First-principles data

With DFT (r2SCAN), we obtain for SnRhSr (space group P4/nmm) (remark: metallic, and in good metals electrons carry most of the heat) an electronic thermal conductivity by Wiedemann Franz at 300 K of 20 W/(m K), a bulk over shear modulus of 1.95, a longitudinal sound speed of 3.62 km/s, a transverse sound speed of 2.00 km/s, a mean sound speed of 2.23 km/s, a Debye temperature of 224 K and a minimum lattice thermal conductivity of 0.48 W/(m K). Calculations on RhSr4 (space group Cmce) with r2SCAN+rVV10 (remark: metallic, and in good metals electrons carry most of the heat) yield an electronic thermal conductivity by Wiedemann Franz at 300 K (r2SCAN) of 34 W/(m K), a bulk over shear modulus of 1.71, a longitudinal sound speed of 2.93 km/s, a transverse sound speed of 1.68 km/s, a mean sound speed of 1.86 km/s, a Debye temperature of 157 K and a minimum lattice thermal conductivity of 0.28 W/(m K). With DFT (r2SCAN), we obtain for Ti2ZrB6 (space group P6/mmm) (remark: metallic, and in good metals electrons carry most of the heat) an electronic thermal conductivity by Wiedemann Franz at 300 K of 110 W/(m K), a bulk over shear modulus of 1.01, a longitudinal sound speed of 10.7 km/s, a transverse sound speed of 7.02 km/s, a mean sound speed of 7.70 km/s, a Debye temperature of 1095 K and a minimum lattice thermal conductivity of 3.2 W/(m K). Calculations on Hf2Se (space group P63/mmc) with DFT (r2SCAN) (remark: metallic, and in good metals electrons carry most of the heat) yield an electronic thermal conductivity by Wiedemann Franz at 300 K of 12 W/(m K), a bulk over shear modulus of 1.69, a longitudinal sound speed of 4.39 km/s, a transverse sound speed of 2.52 km/s, a mean sound speed of 2.80 km/s, a Debye temperature of 303 K and a minimum lattice thermal conductivity of 0.69 W/(m K). With DFT (r2SCAN), we obtain for WTa3 (space group P2/m) (remark: metallic, and in good metals electrons carry most of the heat) an electronic thermal conductivity by Wiedemann Franz at 300 K of 56 W/(m K), a bulk over shear modulus of 3.18, a longitudinal sound speed of 4.32 km/s, a transverse sound speed of 2.03 km/s, a mean sound speed of 2.29 km/s, a Debye temperature of 263 K and a minimum lattice thermal conductivity of 0.69 W/(m K). Calculations on SnLaO (space group P4/nmm) with DFT (r2SCAN) (remark: metallic, and in good metals electrons carry most of the heat) yield an electronic thermal conductivity by Wiedemann Franz at 300 K of 16 W/(m K), a bulk over shear modulus of 2.34, a longitudinal sound speed of 4.03 km/s, a transverse sound speed of 2.10 km/s, a mean sound speed of 2.35 km/s, a Debye temperature of 244 K and a minimum lattice thermal conductivity of 0.56 W/(m K). With DFT (r2SCAN), we obtain for Ru3WTa4 (space group I4/mmm) (remark: metallic, and in good metals electrons carry most of the heat) an electronic thermal conductivity by Wiedemann Franz at 300 K of 12 W/(m K), a bulk over shear modulus of 2.60, a longitudinal sound speed of 5.06 km/s, a transverse sound speed of 2.55 km/s, a mean sound speed of 2.86 km/s, a Debye temperature of 338 K and a minimum lattice thermal conductivity of 0.89 W/(m K). With DFT (r2SCAN), we obtain for NbPd2 (space group Immm) (remark: metallic, and in good metals electrons carry most of the heat) an electronic thermal conductivity by Wiedemann Franz at 300 K of 59 W/(m K), a bulk over shear modulus of 2.65, a longitudinal sound speed of 5.41 km/s, a transverse sound speed of 2.71 km/s, a mean sound speed of 3.04 km/s, a Debye temperature of 362 K and a minimum lattice thermal conductivity of 0.97 W/(m K). Calculations on NiMoP (space group P-62m) with DFT (r2SCAN) (remark: metallic, and in good metals electrons carry most of the heat) yield an electronic thermal conductivity by Wiedemann Franz at 300 K of 7.7 W/(m K), a bulk over shear modulus of 2.55, a longitudinal sound speed of 6.79 km/s, a transverse sound speed of 3.45 km/s, a mean sound speed of 3.87 km/s, a Debye temperature of 501 K and a minimum lattice thermal conductivity of 1.4 W/(m K). Calculations on AlPtZr (space group P-62c) with DFT (r2SCAN) (remark: metallic, and in good metals electrons carry most of the heat) yield an electronic thermal conductivity by Wiedemann Franz at 300 K of 3.5 W/(m K), a bulk over shear modulus of 3.05, a longitudinal sound speed of 4.94 km/s, a transverse sound speed of 2.36 km/s, a mean sound speed of 2.65 km/s, a Debye temperature of 303 K and a minimum lattice thermal conductivity of 0.79 W/(m K). Calculations on Ga3PtY3Si2 (space group P-62m) with DFT (r2SCAN) (remark: metallic, and in good metals electrons carry most of the heat) yield an electronic thermal conductivity by Wiedemann Franz at 300 K of 12 W/(m K), a bulk over shear modulus of 2.09, a longitudinal sound speed of 4.73 km/s, a transverse sound speed of 2.56 km/s, a mean sound speed of 2.85 km/s, a Debye temperature of 317 K and a minimum lattice thermal conductivity of 0.76 W/(m K). With DFT (r2SCAN), we obtain for Ti4SbAsN2 (space group P-6m2) (remark: metallic, and in good metals electrons carry most of the heat) an electronic thermal conductivity by Wiedemann Franz at 300 K of 21 W/(m K), a bulk over shear modulus of 2.26, a longitudinal sound speed of 6.57 km/s, a transverse sound speed of 3.46 km/s, a mean sound speed of 3.87 km/s, a Debye temperature of 482 K and a minimum lattice thermal conductivity of 1.3 W/(m K). With DFT (r2SCAN), we obtain for Fe3Zr2Ge (space group P63/mmc) (remark: metallic, and in good metals electrons carry most of the heat) an electronic thermal conductivity by Wiedemann Franz at 300 K (PBEsol) of 22 W/(m K), a bulk over shear modulus of 1.50, a longitudinal sound speed of 5.75 km/s, a transverse sound speed of 3.41 km/s, a mean sound speed of 3.78 km/s, a Debye temperature of 455 K and a minimum lattice thermal conductivity of 1.1 W/(m K). Calculations on LuAg4 (space group I4/m) with DFT (r2SCAN) (remark: metallic, and in good metals electrons carry most of the heat) yield an electronic thermal conductivity by Wiedemann Franz at 300 K of 83 W/(m K), a bulk over shear modulus of 2.91, a longitudinal sound speed of 3.64 km/s, a transverse sound speed of 1.77 km/s, a mean sound speed of 1.99 km/s, a Debye temperature of 223 K and a minimum lattice thermal conductivity of 0.57 W/(m K). Calculations on MoTiN2 (space group Pmmn) with DFT (r2SCAN) (remark: metallic, and in good metals electrons carry most of the heat) yield an electronic thermal conductivity by Wiedemann Franz at 300 K of 28 W/(m K), a bulk over shear modulus of 1.53, a longitudinal sound speed of 9.15 km/s, a transverse sound speed of 5.41 km/s, a mean sound speed of 5.99 km/s, a Debye temperature of 838 K and a minimum lattice thermal conductivity of 2.4 W/(m K). With DFT (r2SCAN), we obtain for Au2CuSn (space group R3m) (remark: metallic, and in good metals electrons carry most of the heat) an electronic thermal conductivity by Wiedemann Franz at 300 K (PBEsol) of 58 W/(m K), a bulk over shear modulus of 12.7, a longitudinal sound speed of 2.97 km/s, a transverse sound speed of 0.79 km/s, a mean sound speed of 0.90 km/s, a Debye temperature of 101 K and a minimum lattice thermal conductivity of 0.36 W/(m K). Calculations on GaAgSr2 (space group Amm2) with DFT (r2SCAN) (remark: metallic, and in good metals electrons carry most of the heat) yield an electronic thermal conductivity by Wiedemann Franz at 300 K of 17 W/(m K), a bulk over shear modulus of 2.54, a longitudinal sound speed of 3.14 km/s, a transverse sound speed of 1.60 km/s, a mean sound speed of 1.79 km/s, a Debye temperature of 169 K and a minimum lattice thermal conductivity of 0.35 W/(m K). With DFT (r2SCAN), we obtain for PtSbSe (space group P213) (remark: metallic, and in good metals electrons carry most of the heat) an electronic thermal conductivity by Wiedemann Franz at 300 K of 15 W/(m K), a bulk over shear modulus of 2.66, a longitudinal sound speed of 4.00 km/s, a transverse sound speed of 2.00 km/s, a mean sound speed of 2.24 km/s, a Debye temperature of 239 K and a minimum lattice thermal conductivity of 0.57 W/(m K). With DFT (r2SCAN), we obtain for LuRu (space group Pm-3m) (remark: metallic, and in good metals electrons carry most of the heat) an electronic thermal conductivity by Wiedemann Franz at 300 K of 100 W/(m K), a bulk over shear modulus of 2.40, a longitudinal sound speed of 4.10 km/s, a transverse sound speed of 2.12 km/s, a mean sound speed of 2.37 km/s, a Debye temperature of 269 K and a minimum lattice thermal conductivity of 0.67 W/(m K). With DFT (r2SCAN), we obtain for IrPtBa2N2 (space group Pmmm) (remark: metallic, and in good metals electrons carry most of the heat) an electronic thermal conductivity by Wiedemann Franz at 300 K of 140 W/(m K), a bulk over shear modulus of 2.28, a longitudinal sound speed of 4.30 km/s, a transverse sound speed of 2.26 km/s, a mean sound speed of 2.53 km/s, a Debye temperature of 274 K and a minimum lattice thermal conductivity of 0.65 W/(m K). With DFT (r2SCAN), we obtain for SnZnAu2Sr (space group I-4m2) (remark: metallic, and in good metals electrons carry most of the heat) an electronic thermal conductivity by Wiedemann Franz at 300 K of 24 W/(m K), a bulk over shear modulus of 3.80, a longitudinal sound speed of 3.20 km/s, a transverse sound speed of 1.41 km/s, a mean sound speed of 1.59 km/s, a Debye temperature of 166 K and a minimum lattice thermal conductivity of 0.41 W/(m K). With DFT (r2SCAN), we obtain for Hf4GaAlN2 (space group P-6m2) (remark: metallic, and in good metals electrons carry most of the heat) an electronic thermal conductivity by Wiedemann Franz at 300 K of 31 W/(m K), a bulk over shear modulus of 1.47, a longitudinal sound speed of 5.36 km/s, a transverse sound speed of 3.20 km/s, a mean sound speed of 3.54 km/s, a Debye temperature of 423 K and a minimum lattice thermal conductivity of 1.1 W/(m K). With DFT (r2SCAN), we obtain for ZnPd2 (space group Pnma) (remark: metallic, and in good metals electrons carry most of the heat) an electronic thermal conductivity by Wiedemann Franz at 300 K of 120 W/(m K), a bulk over shear modulus of 3.19, a longitudinal sound speed of 4.67 km/s, a transverse sound speed of 2.20 km/s, a mean sound speed of 2.47 km/s, a Debye temperature of 303 K and a minimum lattice thermal conductivity of 0.86 W/(m K). Calculations on GaMoIr2 (space group P4/mmm) with DFT (r2SCAN) (remark: metallic, and in good metals electrons carry most of the heat) yield an electronic thermal conductivity by Wiedemann Franz at 300 K (PBEsol) of 65 W/(m K), a bulk over shear modulus of 2.07, a longitudinal sound speed of 5.43 km/s, a transverse sound speed of 2.94 km/s, a mean sound speed of 3.28 km/s, a Debye temperature of 403 K and a minimum lattice thermal conductivity of 1.1 W/(m K).